First-principles data

r2SCAN meta-GGA run on gadolinium nickel antimonide GdNiSb₂ (P4/nmm, #129), (102) surface finished: surface energy = 0.90 J/m²
r2SCAN+rVV10 run on La₂GeS (101) (I4₁/amd, #141) finished: surface energy = 1.04 J/m²
r2SCAN meta-GGA run on Ta2W (I4/mmm), (103) surface finished: surface energy = 2.90 J/m²
r2SCAN meta-GGA run on CdGaBO₄ (010) (Pnma, #62) finished: surface energy = 0.86 J/m²